Calculated properties

compound & system & theory & remark & result \\
\hline
O vacancy with 2 N in place of 2 O beside it near the interface of amorphous HfO2 on amorphous In3GaZn2O8 & a-HfO2 side of interface 1, d = 0.1 Å & TASK & one site in one model; the glass itself may hold the carrier; involves a charge at which two N have bonded as N2 or its anion; the defect moves or rebonds away from this site; the same calculation in HSE06 missed its lab check & defect level (+6/+5) above EV of a-In3GaZn2O8 0.74 eV; defect level (+5/+3) above EV of a-In3GaZn2O8 0.69 eV \\
interstitial O near the interface of amorphous Al2O3 on amorphous In3GaZn2O8 & 2.3 Å into the amorphous Al2O3 from interface 1, bonded to 2 O at charge +2, bonded to 1 Al + 1 In + 1 Zn at charge -2 & DFT-r2SCAN & one site in one model; one charge is only metastable; the glass itself may hold the carrier; not converged with the cell's size; its depth differs with its charge; the same calculation in HSE06 missed its lab check & defect level (+2/+1) above EV of a-In3GaZn2O8 -0.15 eV \\